Calculated properties

* Ta3Nb3AsP5 [Cm], neutral P-on-Ta antisite (site 1 of 3), 36-atom cell: HSE06 calculated energy gap between occupied and unoccupied states 0.000 eV